| formula | space group | functional | theoretical minimum direct band gap [eV] |
|---|---|---|---|
| SrTaF7 | P21/m | hybrid DFT (HSE06) | 7.912 |